LAK gives In5Al2PAs6 [Imm2, no. 44] an orientationally averaged effective hole mass (harmonic average) of 0.199 mₑ.
DFT (PBEsol) gives ScLuO3 [R3, no. 146] an orientationally averaged effective hole mass (harmonic average) of 1.361 mₑ.
DFT (PBEsol) gives ordered ZnSe0.75Te0.25 [P3m1, no. 156] an orientationally averaged effective hole mass (harmonic average) of 0.241 mₑ.
DFT (PBE) predicts that smithsonite (ZnCO3) (biaxially strained by -1.5% in the (10-10) plane) has an orientationally averaged effective hole mass (harmonic average) of 1.668 mₑ, a strain energy per atom of 2.906 meV/atom and a mean in-plane stress (negative in compression) of -2.990 GPa.
DFT (PBEsol) gives tetragonal KNbO3 (-0.75% [110] uniaxial strain) (remark: doubtful) an orientationally averaged effective hole mass (harmonic average) of 1.492 mₑ.
LDA+U predicts that Ag2InGaO4 [P-6m2, no. 187] (remark: doubtful: the gap is so narrow that the bands may be inverted) has an orientationally averaged effective hole mass (harmonic average) of 1.508 mₑ.
DFT-LDA gives AlInGa2S6 [R3] (-1.5% uniaxial strain along [11-20]) (remark: doubtful) an orientationally averaged effective hole mass (harmonic average) of 0.567 mₑ.
revTPSS predicts that LuSc2AlN4 [I-4m2, no. 119] (remark: doubtful: the gap is so narrow that the bands may be inverted) has an orientationally averaged effective hole mass (harmonic average) of 0.267 mₑ.